Q: What does r²SCAN+rVV10 give for tetragonal Tl₂CdSnSe₄ (I4̄2m, No. 121)?
A: The cohesive energy is 3.10 eV per atom.

Q: What does r²SCAN+rVV10 give for A15 V₃Ga (Pm3̄n, No. 223)?
A: The cohesive energy is 4.71 eV per atom.

Q: What does RPA give for celestine (SrSO4) (Pnma) (on the r2SCAN structure)?
A: The cohesive energy is 4.77 eV per atom.

Q: What does r²SCAN+rVV10 give for cubic perovskite KNbO₃?
A: The cohesive energy is 6.07 eV per atom.

Q: What does r2SCAN give for Mn15Si26 (I-42d)?
A: The cohesive energy is 4.38 eV per atom.

Task: estimate the r2SCAN result for monoclinic RbAuCl₄ (C2/c, No. 15).
Answer: cohesive energy 2.70 eV per atom

Task: estimate the r2SCAN result for alpha-BeCl₂ (Ibam, No. 72).
Answer: cohesive energy 3.75 eV per atom
In the lab, BeCl2 (phase not stated) shows a cohesive energy of 1058.1 kJ/mol (298 K, standard enthalpy of atomisation).

Q: What does r2SCAN give for CsBa2SnS4Cl (P21/c)?
A: The cohesive energy is 4.18 eV per atom.

Task: estimate the r²SCAN+rVV10 result for YCu2 (Imma).
Answer: cohesive energy 4.44 eV per atom

Task: estimate the r2SCAN result for hexagonal Sc₅Sn₃ (P6₃/mcm, No. 193).
Answer: cohesive energy 4.49 eV per atom

Q: What does r2SCAN give for fluorite CdF2 (Fm-3m)?
A: The cohesive energy is 3.41 eV per atom.
Experimentally, CdF2 (Fm-3m) has a cohesive energy of 229.8 kcal/mol, or 3.322 eV per atom.

Task: estimate the RPA result for γ′-Ni₃Al (Pm3̄m, No. 221) (using the r²SCAN-relaxed structure).
Answer: cohesive energy 4.43 eV per atom
As measured, Ni3Al (Pm-3m) has a cohesive energy of 4.62 eV per atom (L1_2).